Co2Si-type Ni2Ge, paired Ge-on-Ni and Ni-on-Ge antisites, charge: 0 / r2SCAN / swap energy ΔE_swap for two nearby atoms: 2.20 eV
α-Ga4GeO8 in C2/m, (010) surface, ending in Ga4GeO8 over Ga4GeO8 / r2SCAN / height of occupied surface states above the valence-band maximum (VBM): 0.43 eV / empty surface state depth below E_C: 0.14 eV / azimuthally averaged tensile surface stress: 1.0 N/m
pyrochlore La2Hf2O7 in Fd-3m, interstitial Hf / DD-RSH-CAM / transition level ε(4+/3+) measured from the VBM: 4.97 eV / transition level ε(4+/3+) measured down from the CBM: 2.23 eV / transition level ε(3+/2+) measured from the VBM: 5.03 eV / transition level ε(3+/2+) measured down from the CBM: 2.17 eV / transition level ε(2+/2−) measured from the VBM: 5.72 eV / transition level ε(2+/2−) measured down from the CBM: 1.48 eV
MgCd2ZnSe4 in I-4, interstitial H, in the growth that favours it most / r2SCAN+rVV10 with HSE06 band edges / energy of defect formation with the Fermi level at the gap centre: 1.63 eV